{"compound": "SrAu4Ga", "space_group": "Cmcm", "method": "DFT (r2SCAN)", "formation enthalpy [eV atom⁻¹]": -0.4}
{"compound": "Fe2(PO4)3", "space_group": "R-3c", "method": "r2SCAN+U", "formation enthalpy [eV atom⁻¹]": -1.9}
{"compound": "FeHPO4", "space_group": "Pnma", "method": "r2SCAN+U", "formation enthalpy [eV atom⁻¹]": -1.9}
{"compound": "BiHgN", "space_group": "C2/m", "method": "r2SCAN+rVV10", "formation enthalpy [eV atom⁻¹]": 0.1}
{"compound": "Pd2AgB", "space_group": "R3m", "method": "DFT (r2SCAN)", "formation enthalpy [eV atom⁻¹]": -0.1}
{"compound": "CrMnRh6", "space_group": "No. 187", "method": "DFT (r2SCAN)", "formation enthalpy [eV atom⁻¹]": -0.2}
{"compound": "Gd2PuO6", "space_group": "No. 71", "method": "r2SCAN+U", "formation enthalpy [eV atom⁻¹]": -3.3}
{"compound": "Rb2Dy2US6", "space_group": "No. 12", "method": "r2SCAN+rVV10", "formation enthalpy [eV atom⁻¹]": -2.1}
{"compound": "MnPd3Cu4", "space_group": "Immm", "method": "DFT (r2SCAN)", "formation enthalpy [eV atom⁻¹]": -0.2}
{"compound": "AuZn4Ga", "space_group": "Imma", "method": "DFT (r2SCAN)", "formation enthalpy [eV atom⁻¹]": -0.1}
{"compound": "BaSr2MgI8", "space_group": "No. 10", "method": "r2SCAN+rVV10", "formation enthalpy [eV atom⁻¹]": -1.7}
{"compound": "Cr2MnNi9", "space_group": "P4/mmm", "method": "DFT (r2SCAN)", "formation enthalpy [eV atom⁻¹]": 0.0}
{"compound": "KRhF4", "space_group": "No. 15", "method": "DFT (r2SCAN)", "formation enthalpy [eV atom⁻¹]": -2.3}
{"compound": "C9H13Cl3N2O", "space_group": "No. 2", "method": "r2SCAN+rVV10", "formation enthalpy [eV atom⁻¹]": -0.2}
{"compound": "IrPtGa2", "space_group": "No. 123", "method": "DFT (r2SCAN)", "formation enthalpy [eV atom⁻¹]": -0.5}
{"compound": "La3MgGa2", "space_group": "No. 164", "method": "DFT (r2SCAN)", "formation enthalpy [eV atom⁻¹]": -0.5}